- 6-atom Fe cluster on the bare RuAl(110) surface, without surface reaction: DFT-PBEsol (remark: the same calculation in r2SCAN+rVV10 missed its lab check; its magnetic state differs between methods) heaped or upright minus flat-lying energy difference 0.78 eV
- 3-atom niobium nucleus on the surface of monolayer MoSe2, without surface reaction: rev-vdW-DF2 (remark: the same calculation in r2SCAN+rVV10 missed its lab check; the program warned about an electronic state; the heaped form may be barely stable, or a saddle) heaped or upright minus flat-lying energy difference 1.24 eV
- supported 3-atom Pt cluster on hydroxylated m-HfO2(-111) bearing 2.3 terminal and 2.3 bridging OH groups per square nanometre, without surface reaction: DFT-PBEsol (remark: the same calculation in r2SCAN+rVV10 missed its lab check) heaped or upright minus flat-lying energy difference -0.12 eV
- 5-atom Pd cluster on the bare TiC(100) surface, without surface reaction: RPBE (remark: the same calculation in r2SCAN+rVV10 missed its lab check) heaped or upright minus flat-lying energy difference 0.08 eV